Calculated properties

According to r²SCAN, a Mg-on-Zn substitution (site 2 of 3) in 6H-SZn (P6₃mc) (1 of 18 replaced) has a calculated widest gap near the Fermi level of 2.787 eV and a calculated gap between filled and empty levels of 2.787 eV. As measured, undoped SZn (6H, P63mc) has a band gap of 3.84 eV.
According to PET-OMat-S (machine-learned potential), Al₂CoNi₂Ti(010) surface (Amm2) (d_slab = 4.0 Å) has a surface energy of 1.55 J/m².